crystal	symmetry	functional	remark	enthalpy of mixing ΔH_mix from the Fm-3m end members Fe₉Se₈ and Fe₉S₈ [meV atom⁻¹]
Fe₉Se₂S₆	I4/mmm	PBEsol	doubtful: the cell and its end members may not have kept one structure	-0.534